Calculated properties

We ran B2GP-PLYP-D3(BJ)//ωB97X-D3(BJ) on the gas-phase ion-pair formation e⁻ + VCp2 → VCp⁺ + Cp⁻ + e⁻ (remark: not checked against measurements) and found that its thermodynamic threshold (T = 0 K) is 8.93 eV.
We ran CCSD(T)//ωB97X-D3(BJ) on the SO2⁺ + F + 2e⁻ channel in electron ionization of gaseous SO2F (remark: not checked against measurements) and found that its thermodynamic threshold (T = 0 K) is 14.01 eV.
When the gas-phase ion-pair formation e⁻ + SnCl2(SMe2) → SnCl(SMe2)⁺ + Cl⁻ + e⁻ is calculated with r2SCAN-D4//ωB97X-D3(BJ) (remark: not checked against measurements), the thermodynamic threshold (T = 0 K) is 6.70 eV.
When the gas-phase dissociative ionization e⁻ + CuH(hfac) → Cu(hfac)⁺ + H + 2 e⁻ (hfac: hexafluoroacetylacetonato) is calculated with ωB97M-V//ωB97X-D3(BJ) (remark: not checked against measurements), the thermodynamic threshold (T = 0 K) is 10.63 eV.
We ran B2GP-PLYP-D3(BJ)//ωB97X-D3(BJ) on the gas-phase dissociative ionization e⁻ + InMe2(CH2Ph) → InMe2 + CH2Ph⁺ + 2 e⁻ (remark: not checked against measurements) and found that its thermodynamic threshold (T = 0 K) is 9.40 eV.
We ran ωB97M-V//ωB97X-D3(BJ) on H⁺ fragment ion production via e⁻ + SnH3(SH) → SnH2(SH) + H⁺ + 2e⁻ in the gas phase (remark: not checked against measurements) and found that its thermodynamic threshold (T = 0 K) is 16.55 eV.
When the gas-phase dissociative electron attachment e⁻ + Zr(MeCp)2Me(OMe) → Zr(MeCp)Me(OMe) + MeCp⁻ is calculated with r2SCAN-D4//ωB97X-D3(BJ) (remark: not checked against measurements), the thermodynamic threshold (T = 0 K) is 2.19 eV.
When the gas-phase dissociative electron attachment e⁻ + SnMe3(NC4H8) → SnMe2(NC4H8) + CH3⁻ (ligand: pyrrolidino) is calculated with PBE0-D3(BJ)//ωB97X-D3(BJ) (remark: not checked against measurements), the thermodynamic threshold (T = 0 K) is 2.79 eV.
When the gas-phase dissociative electron attachment e⁻ + CF3CH2OCF2CHF2 → CF3CH2OCF2 + CHF2⁻ (parent molecule: 1,1,2,2-tetrafluoroethyl 2,2,2-trifluoroethyl ether) is calculated with B2GP-PLYP-D3(BJ)//ωB97X-D3(BJ) (remark: not checked against measurements), the thermodynamic threshold (T = 0 K) is 3.29 eV.
We ran B2GP-PLYP-D3(BJ)//ωB97X-D3(BJ) on the gas-phase dissociative ionization e⁻ + ZnEt2(NMe3) → ZnEt(NMe3) + C2H5⁺ + 2 e⁻ (remark: not checked against measurements) and found that its thermodynamic threshold (T = 0 K) is 10.92 eV.
We ran r2SCAN-D4//ωB97X-D3(BJ) on the gas-phase dissociative ionization e⁻ + i-C3F7 → CF3CF + CF3⁺ + 2 e⁻ (parent molecule: heptafluoroisopropyl radical) (remark: not checked against measurements) and found that its thermodynamic threshold (T = 0 K) is 13.03 eV.
When the gas-phase dissociative ionization e⁻ + BHEt → BEt⁺ (rearranged) + H + 2 e⁻ is calculated with r2SCAN-D4//ωB97X-D3(BJ) (remark: not checked against measurements), the thermodynamic threshold (T = 0 K) is 11.51 eV.
When ion-pair dissociation of gaseous InF into In⁺ and F⁻ by electron impact is calculated with CCSD(T)//ωB97X-D3(BJ) (remark: not checked against measurements), the thermodynamic threshold (T = 0 K) is 7.78 eV.
We ran CCSD(T)//ωB97X-D3(BJ) on H⁻ production by DEA to gas-phase CH2FCF3 with CF3CHF as the neutral fragment (parent molecule: 1,1,1,2-tetrafluoroethane) (remark: not checked against measurements) and found that its thermodynamic threshold (T = 0 K) is 3.62 eV.
We ran PBE0-D3(BJ)//ωB97X-D3(BJ) on the gas-phase dissociative ionization e⁻ + HfCpCl → HfCp + Cl⁺ + 2 e⁻ (remark: not checked against measurements; a ground state's spin is unsure) and found that its thermodynamic threshold (T = 0 K) is 18.44 eV.
When the Br-loss channel forming SiBr2⁻ in DEA to gaseous SiBr3 is calculated with B2GP-PLYP-D3(BJ)//ωB97X-D3(BJ) (remark: not checked against measurements), the thermodynamic threshold (T = 0 K) is 0.78 eV.
When the gas-phase dissociative electron attachment e⁻ + GaEtCl2 → GaEtCl⁻ + Cl is calculated with CCSD(T)//ωB97X-D3(BJ) (remark: not checked against measurements), the thermodynamic threshold (T = 0 K) is 2.48 eV.
When the gas-phase dissociative ionization e⁻ + RhCp(py) → Rh(py) + Cp⁺ + 2 e⁻ (py: pyridine) is calculated with B2GP-PLYP-D3(BJ)//ωB97X-D3(BJ) (remark: not checked against measurements), the thermodynamic threshold (T = 0 K) is 12.37 eV.
When the gas-phase dissociative ionization e⁻ + Ta(SiMe3)F4 → Ta(SiMe3)F3⁺ + F + 2 e⁻ is calculated with r2SCAN-D4//ωB97X-D3(BJ) (remark: not checked against measurements), the thermodynamic threshold (T = 0 K) is 12.70 eV.
We ran B2GP-PLYP-D3(BJ)//ωB97X-D3(BJ) on F⁺ fragment ion production via e⁻ + AsF2Cl → AsFCl + F⁺ + 2e⁻ in the gas phase (remark: not checked against measurements) and found that its thermodynamic threshold (T = 0 K) is 22.07 eV.
We ran B2GP-PLYP-D3(BJ)//ωB97X-D3(BJ) on the gas-phase dissociative ionization e⁻ + GaMe2(OSiH3) → GaMe2 + SiH3O⁺ (rearranged) + 2 e⁻ (remark: not checked against measurements) and found that its thermodynamic threshold (T = 0 K) is 11.13 eV.
We ran ωB97M-V//ωB97X-D3(BJ) on the gas-phase ion-pair formation e⁻ + c-C5HF7 → C5HF6⁺ (SMILES F[C]1C(F)=CC(F)(F)C1(F)F) + F⁻ + e⁻ (parent molecule: 1,3,3,4,4,5,5-heptafluorocyclopentene) (remark: not checked against measurements) and found that its thermodynamic threshold (T = 0 K) is 10.00 eV.
When dissociative ionization of gaseous InH3(NH3) by electron impact to give InH3 + NH3⁺ + 2 e⁻ is calculated with CCSD(T)//ωB97X-D3(BJ) (remark: not checked against measurements), the thermodynamic threshold (T = 0 K) is 10.86 eV.
When the gas-phase dissociative ionization e⁻ + AlMe(SMe) → Al(SMe)⁺ + CH3 + 2 e⁻ is calculated with B2GP-PLYP-D3(BJ)//ωB97X-D3(BJ) (remark: not checked against measurements), the thermodynamic threshold (T = 0 K) is 9.84 eV.
We ran r2SCAN-D4//ωB97X-D3(BJ) on the gas-phase dissociative ionization e⁻ + MgCp(NHMe) → Mg(NHMe) + Cp⁺ + 2 e⁻ (remark: not checked against measurements) and found that its thermodynamic threshold (T = 0 K) is 11.60 eV.
We ran PBE0-D3(BJ)//ωB97X-D3(BJ) on the gas-phase dissociative electron attachment e⁻ + Nb(NtBu) → Nb⁻ + NtBu (remark: not checked against measurements; an atom's spin-orbit lowering may be too small) and found that its thermodynamic threshold (T = 0 K) is 4.60 eV.
We ran r2SCAN-D4//ωB97X-D3(BJ) on the gas-phase dissociative ionization e⁻ + AlHEt → AlH + C2H5⁺ + 2 e⁻ (remark: not checked against measurements) and found that its thermodynamic threshold (T = 0 K) is 10.12 eV.
We ran r2SCAN-D4//ωB97X-D3(BJ) on the gas-phase dissociative ionization e⁻ + ZnMe(GeH3) → ZnMe⁺ + GeH3 + 2 e⁻ (remark: not checked against measurements) and found that its thermodynamic threshold (T = 0 K) is 10.24 eV.
When the F-loss channel forming CH3CFCH3⁻ in DEA to gaseous CH3CF2CH3 (parent molecule: 2,2-difluoropropane) is calculated with r2SCAN-D4//ωB97X-D3(BJ) (remark: not checked against measurements), the thermodynamic threshold (T = 0 K) is 5.06 eV.
When the gas-phase dissociative ionization e⁻ + BH2(tBu) → BH(tBu) + H⁺ + 2 e⁻ is calculated with B2GP-PLYP-D3(BJ)//ωB97X-D3(BJ) (remark: not checked against measurements), the thermodynamic threshold (T = 0 K) is 17.96 eV.
We ran ωB97M-V//ωB97X-D3(BJ) on the gas-phase dissociative electron attachment e⁻ + ZnCpMe → ZnMe + Cp⁻ (remark: not checked against measurements) and found that its thermodynamic threshold (T = 0 K) is 1.31 eV.
When the gas-phase ion-pair formation e⁻ + GaH3(py) → GaH3⁻ + pyridine⁺ + e⁻ (py: pyridine) is calculated with ωB97M-V//ωB97X-D3(BJ) (remark: not checked against measurements), the thermodynamic threshold (T = 0 K) is 9.79 eV.